Simulation summary

[GGA-PBEsol] W2MoReS8 (tungsten molybdenum rhenium sulfide) (Pm), two-dimensional crystal, thickness of 2 layers: electronic DOS in a window of about ±0.2 eV centered on the Fermi energy = 0.444 states/eV per atom
[GGA-PBE] HfTi4N5 (I4/m), (001) surface, 8.7 Å film: electronic DOS in a window of about ±0.2 eV centered on the Fermi energy = 0.460 states/eV per atom
[GGA-PBE] NiAs-type NiBi, (10-10) face, 14.5 Å thin film: electronic DOS in a window of about ±0.2 eV centered on the Fermi energy = 0.795 states/eV per atom
[GGA-PBE] alpha-Sr2CrO4 (I4/mmm), (001) face, 18.8 Å thin film: electronic DOS in a window of about ±0.2 eV centered on the Fermi energy = 0.384 states/eV per atom, spin polarization around the Fermi energy = 96.88 %, largest local spin magnetic moment μ_spin = 1.728 μ_B